Zr2MnFe3 (R-3m); r²SCAN; interband ε2 (3 eV): 15; interband ε2 (5 eV): 10